DFT results

Cu11Ga3 (space group Pm), Cd substituting for Ga (site 1 of 2), 1 in 6 by r2SCAN+D3(BJ) → substitution energy 0.80 eV
VNiGe (space group Pnma), (110) facet, 7.7-Å-thick slab by HSE06 → theoretical E$_{g}$ 0.00 eV
TaSn$_{4}$Se$_{10}$ (space group P$\bar{3}$m1), neutral vacant Sn site (VSn) (site 2 of 2), cell size N$_{atoms}$ = 45 by r2SCAN+rVV10 (remark: doubtful: the cells may differ in a second way, such as a distortion that only some of them made, so their differences needn't come from the stated change) → density of states N(E) averaged over approximately E$_{F}$ ± 0.4 eV 0.174 states/eV per atom
RhNiSi$_{3}$Ge (space group Pm) by MACE-MPA-0 (machine-learned potential) → bulk modulus B 146 GPa
HfGe$_{2}$BiO$_{8}$, slab model of the (100) surface, around 10 angstroms thick, outermost oxygen swapped out for selenium by HSE06 (remark: doubtful) → work function φ 6.18 eV
TiVO$_{4}$ (space group Pmma), (100) facet, 3.8-Å-thick slab by r²SCAN → density of states N(E) averaged over approximately E$_{F}$ ± 0.2 eV 0.248 states/eV per atom, spin polarization P close to the Fermi level 96.84 %
delta-tungsten mononitride (space group P$\bar{6}$m2), N-site B (BN), 1/18 substitution by PET-OMAD-S (machine-learned potential) → substitution energy -0.84 eV
Ta3NbW5 (space group Imm2) by PBEsol → V/N 16.4 Å³/atom